When Sc4SbTeSeS (P2/m, #10) is calculated with LAK, the computed Eg is 0.0 eV.
When LaZnF5 (C2/c) is calculated with DD-r²SCANH, the computed max. energy gap near EF is 10.90 eV and the computed energy of the lowest unoccupied state relative to the highest occupied state is 10.90 eV.
We ran r2SCAN on Ba2UNiO6 (Fm-3m) and found that its largest on-site spin moment is 1.621 Bohr magnetons.
When a neutral Au vacancy (6-fold site) in YAu5 (F-43m) (24-atom cell, Y-rich) is calculated with r2SCAN, the formation energy E_f is -0.5 eV.